Simulation summary

The reaction NH3(g) → NH2* + H* (dissociative adsorption) at two neighbouring rebonded atoms at a step's foot (bare Si and bare Si) on clean 2×1-reconstructed Si(001) surface containing rebonded SB steps (lateral cell area of 4.73 nm²) was studied in HSE06-D3(BJ)//r2SCAN+rVV10 (remark: not checked against measurements; other bonds change too; the steps were kept buckled, though a level form with spins is lower in some methods), where its energy of adsorption before reaction, with negative values for bound states equals -1.73 eV and its E(product) − E(separated reactants) equals -2.48 eV.